Computed values

r²SCAN+rVV10 predicts that a Pm3̄m KZnF₃ (100)/I4/mmm Bi₂O₂Se (103) junction has a work of separation of 0.95 J/m², a shortest distance across of 2.02 Å and an interface dipole of 1.03 eV.

r2SCAN gives Ga in contact with BeTe (110) an interface energy of 0.55 J/m².

r²SCAN+rVV10 gives Pm-3m MgPd(111) on Fm-3m K2Te(111) a shortest distance across of 2.67 Å and an interface dipole of 2.91 eV.

r²SCAN+rVV10 gives Pnnm PtO2(110) on Pna21 ZnCl2(010) a work of separation of 1.60 J/m², a shortest distance across of 1.93 Å and an interface dipole of 0.23 eV.